First-principles data

formula  case  method  maximum directional lattice thermal conductivity at 700 K from the Boltzmann transport equation with r2SCAN [W m⁻¹ K⁻¹]  isotopically pure average lattice thermal conductivity at 700 K (r2SCAN, BTE) [W m⁻¹ K⁻¹]  relative weight of four-phonon processes in the scattering of heat-conducting phonons at 700 K (r2SCAN Boltzmann transport) [%]  r2SCAN BTE mean free path Λ_50 at 50% thermal conductivity accumulation at 700 K [nm]  κ_lat along the a axis at 700 K from the phonon Boltzmann equation in r2SCAN [W m⁻¹ K⁻¹]  κ_L along b at 700 K (r2SCAN, phonon BTE) [W m⁻¹ K⁻¹]
CaFe2O4-type SrY2O4  temperature: 700  r²SCAN  3.01  2.05  19.4  7.8  1.62  3.01